Calculated properties

monoclinic Au4 Mg1 Pd1 (100) [C2/m] by r2SCAN → E_vac − EF 4.82 eV